Q: What does CCSD(T)//ωB97X-D3(BJ) give for the gas-phase ion-pair formation e⁻ + BH2(NCO) → BH2⁺ + NCO⁻ + e⁻ (remark: not checked against measurements)?
A: The thermochemical threshold Eth(0 K) is 10.51 eV.

Task: estimate the rev-vdW-DF2 result for SiCl2F(ads) → SiClF(ads) + Cl(ads) on Si-terminated tetragonal WSi2(112) (remark: the saddle has no imaginary mode on a rigid slab; the surface itself rearranges).
Answer: Si-Cl separation at the saddle point for the dissociating bond 2.59 angstrom, Bader charge on the adsorbate in the transition state (net) -0.67 e and ZPE correction to Ea,fwd -0.02 eV

Q: What does DFT (PBEsol) give for rutile-phase TiO2 containing 2 Al in place of Ti and 1 vacant O site per 8 formula units (most stable structure found, P1 symmetry, monodomain (101) film epitaxially constrained to MoO2, axes referred to ideal rutile, evaluated at fixed strain and 0 K) (remark: the same calculation in r2SCAN+rVV10 missed its lab check; the cell is polar, so this may be a frozen ferroelectric's response; undoped rutile TiO2 comes out much too soft)?
A: The out-of-plane dielectric constant between fields of ±1 MV/cm is 73.6, the out-of-plane polarization change ΔP⊥ under a field of 1 MV/cm applied in the stiffer sense is 6.14 μC cm⁻² and the energy density ∫E dP on charging to 1 MV/cm in the stiffer of the two out-of-plane directions is 2.97 J/cm³.

Q: What does rev-vdW-DF2 on r2SCAN+rVV10 geometries give for one Pb atom on free-standing graphene with a divacancy (remark: not checked against measurements; the highest hop lies on one face, not in the crossing; leaving the opening costs more)?
A: The cross-layer diffusion barrier from the global-minimum site is 1.07 eV.

Q: What does DD-PBE0 give for an O vacancy in amorphous In-Ga-Zn oxide (In:Ga:Zn = 3:1:1) (168-atom sample no. 8) (remark: a learned potential made the glass; not checked against measurements)?
A: The (+2/0) charge transition level below the conduction band minimum, between the most stable site of each charge state is -0.35 eV.

Task: estimate the LAK on r2SCAN geometries result for an In atom (bonded to 5 O at 2.08 to 2.20 Å) in non-crystalline In–Ga–Zn oxide with [In]:[Ga]:[Zn] = 4:2:3 (melt-quench model no. 1, without defects) (remark: such values missed their lab check, which had only other elements; a learned potential made the glass).
Answer: C_Q(¹¹⁵In) 115 MHz

Task: estimate the r2SCAN+rVV10 result for perovskite BaZrO3 with 6 Ca for Ba in 8 formula units (one quasi-random cell, stress-free, space group P42mc) (remark: not checked against measurements).
Answer: O weight at the valence band maximum (VBM) 0.95, Zr-projected weight of the conduction band edge 0.84, Ca-projected weight of the conduction band edge 0.09 and O-projected weight of the conduction band edge 0.05

Q: What does r2SCAN meta-GGA give for an O atom (neighbours In at 2.11 Å (which has 5 O), In at 2.14 Å (5 O), In at 2.14 Å (5 O); 2.38 Å from the defect) at an O vacancy (charge +1; the missing O was bonded to 3 In and 1 Zn; nearest metals Zn at 1.8 Å, In at 2.1 Å, In at 2.2 Å, In at 2.8 Å and Zn at 3.0 Å) in non-crystalline In–Ga–Zn oxide with [In]:[Ga]:[Zn] = 5:1:3 (remark: a learned potential made the glass; it may ionize in a larger cell; this form is never the stable one in HSE06)?
A: The s-like net spin within the atom's PAW radius is 0.007 electrons and the p-electron spin moment of the atom within its PAW sphere is 0.031 electrons.

Q: What does r2SCAN ΔSCF on r2SCAN+rVV10 geometries give for an F atom (in F5H5HfN3W; bonded to W) of the adsorbed product of the step Hf-N-H* + WF6 → Hf-N-WF5* + HF (earlier: HfCl4 binds at N-H and loses Cl as HCl, then NH3 replaces the grafted group's Cl with NH2, releasing HCl (three times)) on β-Si3N4(0001) (6.0 NH2/nm², 6.0 NH/nm²) (coverage = 0.67/nm2) (remark: its lab check passed, but had no case like this; the product may have lower forms)?
A: The F 1s core ionization energy (relative to the vacuum level of the surface with no adsorbate, calibrated using one experimental peak) is 687.61 eV.

Task: estimate the r2SCAN+rVV10 result for the reaction O(surface) + 2 HF(g) → 2 F(surface) + H2O(g) on rearranged form of fluorinated rutile TiO2(110), with terminal F and bridging F, after replacing 0.9 O per nm² by 2 F each (1.15 nm² cell) (remark: not checked against measurements; sensitive to the slab's thickness).
Answer: coverage-averaged reaction energy, 0 → this coverage -1.21 eV

Q: What does rev-vdW-DF2 give for the surface reaction CHNH(a) → CNH(a) + H(a) on the Si termination of HfSi(210) (unit cell axes b < c < a)?
A: The C-H separation at the saddle point for the dissociating bond is 1.50 angstrom, the magnitude of the imaginary frequency at the transition state in the rigid-slab approximation is 905 cm^-1, the Bader charge on the adsorbate in the transition state (net) is -1.11 e and the ZPE correction to Ea,fwd is -0.19 eV.

Task: estimate the r2SCAN meta-GGA result for the Rh adatom on fcc Rh(100) (in a larger cell of 175 sites, ideal cut) (remark: not checked against measurements; may include the magnetism of the slab's underside; uses lower magnetic states in which it wasn't relaxed).
Answer: formation energy with respect to the bulk 0.73 eV

Task: estimate the DFT (PBEsol) result for the band of the bend of SiH bonded to three Si (4 modes per cell) at the reacting site before the step Si2H6(g) → SiH3* + SiH3* (at two bonded surface atoms (bare Ge and bare Ge)) on otherwise H-covered Si(110) (1.3 nm² cell).
Answer: harmonic vibrational frequency (intensity-weighted average) 590 cm^-1

Q: What does HSE06 hybrid DFT give for ruthenium-electrode stack, Ru(0001)/a-HfO2/Ru(0001), with one oxygen vacancy (site in the amorphous HfO2 film with 3 Hf bonds, 5.5 Å from the electrode's outermost plane at interface 1, 10.5×10¹³ cm⁻²) (remark: one site in one model; the defect moves or rebonds away from this site; includes another atom's leaving its site; includes a wider rearrangement of the stack; a lone defect's would differ; run without spin; not checked against measurements)?
A: The formation energy at the metal gate Fermi level, chemical potential from O2 molecules is 3.09 eV, the ΔE(O at this site → O interstitial inside the metal electrode), negative if downhill is 4.16 eV and the energy to move O from this site to the nearer interface (negative if favorable) is -0.40 eV.

Q: What does r2SCAN+rVV10 give for wurtzite AlN with 8.33% Mg and 8.33% Si on the cation sublattice (σ = 0, Al40Mg4Si4N48 SQS (one configuration), lowest path found for P reversal of 48 f.u., no constraint on the path)?
A: The volume per cation at the transition state is 21.26 Å^3, the (c/a)_TS is 1.620 and the calculated band-gap energy (at the transition state) is 3.8 eV.

Q: What does collision-limit rate theory on ωB97M-V//ωB97X-D3(BJ) give for gas-phase ligand exchange between TiBr4 and BH3 to form TiHBr3 and BH2Br (remark: not checked against measurements; no saddle was found, and the real rate may be far lower)?
A: The log₁₀ of an upper limit to the reaction efficiency per collision at 100 °C in the high-pressure limit is -8.7, the log₁₀ of an upper limit to the reaction efficiency per collision at 200 °C in the high-pressure limit is -6.5, the log₁₀ of an upper limit to the reaction efficiency per collision at 300 °C in the high-pressure limit is -5.1 and the log₁₀ of an upper limit to the reaction efficiency per collision at 400 °C in the high-pressure limit is -4.0.

Q: What does scalar-relativistic r2SCAN give for an isolated neutral Se–Rb atom pair (zero of energy at infinitely separated atoms, lowest electronic state obtained) (remark: not checked against measurements)?
A: The E_int at R = 1.3 Å is 50.38 eV, the E_int at R = 1.4 Å is 34.08 eV, the E_int at R = 1.5 Å is 23.25 eV, the E_int at R = 1.6 Å is 15.98 eV, the E_int at R = 1.8 Å is 6.952 eV and the E_int at R = 2 Å is 2.240 eV.

Q: What does PBE0-D3(BJ)//ωB97X-D3(BJ) give for the CF2⁺ + C2F3 + 2e⁻ fragmentation channel of gas-phase CF2CFCF2 under electron impact (parent molecule: pentafluoroallyl radical) (remark: not checked against measurements)?
A: The thermochemical threshold Eth(0 K) is 14.69 eV.

Task: estimate the r2SCAN+rVV10 result for a C atom (bonded to 3 H and C) of intact adsorbed EtOH on clean Al(111) surface (coverage = 0.91/nm2).
Answer: r(C-H) 1.09 angstrom, internuclear distance of the carbon-carbon bond 1.51 angstrom and height along the surface normal, measured from the adsorbate-free slab's topmost heavy atom 3.8 angstrom

Task: estimate the transition-state theory with Eckart tunneling on CCSD(T)//ωB97X-D3(BJ) result for the homogeneous gas reaction Si(CH3)4 + SiH2 → CH3SiH2Si(CH3)2CH3 (bond insertion) (remark: the same calculation in ωB97M-V missed its lab check on rates; may be far slower at low pressure).
Answer: log₁₀[k∞(100 °C)/(cm³ molec⁻¹ s⁻¹)] -21.0, log₁₀[k∞(200 °C)/(cm³ molec⁻¹ s⁻¹)] -19.5, log₁₀[k∞(300 °C)/(cm³ molec⁻¹ s⁻¹)] -18.4 and log₁₀[k∞(400 °C)/(cm³ molec⁻¹ s⁻¹)] -17.7

Q: What does RPBE on r2SCAN geometries give for Cu on N's site in NbN (P-6m2) (remark: not checked against measurements)?
A: The solution energy of Cu relative to bulk Cu and N2 is 7.41 eV.

Task: estimate the harmonic transition-state theory on RPBE//rev-vdW-DF2 result for HCOOH* → COOH* + H* on Ru(0001) precovered with 11.8 O/nm² (in-plane cell area 1.02 nm²) (remark: the reactant is unbound in this method, so this means little).
Answer: 200 °C forward rate constant, log10(k/s⁻¹) -2.1, 300 °C forward rate constant, log10(k/s⁻¹) 0.3 and 400 °C forward rate constant, log10(k/s⁻¹) 2.0

Q: What does transition-state theory on HSE06-D3(BJ)//r2SCAN+rVV10 give for MoOCl4 adsorbed on amorphous WO3 with 4.1 OH per nm² (a model of tungsten's native oxide) (1.46 nm² cell, gas at 10 Pa) (remark: not checked against measurements; one patch of a glass that a learned potential made)?
A: The log10 of the equilibrium fractional coverage of the molecular (non-dissociated) precursor state at 250 °C, ignoring its reactions is -3.1.

Q: What does HSE06 hybrid DFT give for a titanium-for-indium substitution in ordered In0.75Al0.25As (#215) (atomically ordered alloy) (remark: this method missed its lab check on levels)?
A: The zero-phonon line energy E_ZPL for capture of an electron by the defect with charge +1 is 0.66 eV.